crystal  symmetry  theory  remark  formation energy [eV per atom]
NbW4MoC6  P-6m2  rMS-RPBEl  doubtful: it includes the strain energy of another functional's geometry  -0.1
PbSnSSe  Cm  PBEsol  -  -0.5
MgCd<sub>2</sub>ZnTe<sub>4</sub>  I-4, #82  PET-MAD-S 1.6 (machine-learned potential)  -  -0.7
Ti<sub>3</sub>TaNb<sub>2</sub>W<sub>3</sub>Al<sub>3</sub>  Imm2, #44  mBEEF  -  -0.2